Simulation summary

Crystal, System, Theory, Remark, Quadrupole coupling C_Q of ¹⁷O [MHz]
amorphous InGaZnO₄, "O atom (bonded to 3 In and 1 Zn; 3.68 Å from the defect) at interstitial H (charge -1; as H on metal; nearest metals In at 1.9 Å, In at 2.2 Å, Ga at 2.6 Å, Ga at 2.6 Å and Zn at 2.8 Å)", LAK on r²SCAN geometries, such values missed their lab check; a learned potential made the glass; usually not the lowest form at this charge, 2.75